Within r2SCAN, a random alloy of Y2.5Zr2.5Ge3 in P63/mcm is found to have an E_mix of 73.7 meV per atom, an interaction parameter of mixing Ω_mix of 0.472 eV per shared site, a net spin magnetic moment per atom of 0.09 μ_B/atom, a crystal density of 6.22 g/cm^3 and an excess volume relative to Vegard's law of -0.6 %.